DFT results

baddeleyite-type hafnium dioxide, defect pair of copper at an interstitial site and a sulfur-for-oxygen substitution (Cuᵢ–S(O)), charge -1, on the O site with 3 Hf at 2.04 to 2.14 Å, atom: Cu with 3 O at 1.97 to 2.42 Å, 1 S at 2.49 Å and 5 Hf at 2.63 to 2.84 Å, part of the defect
functional: PBEsol ΔSCF on r2SCAN geometries
remark: such values missed their lab check, which had only other elements
Cu 2p core-level binding energy shift relative to substitutional Cu on the Hf site in charge state -3: 2.48 eV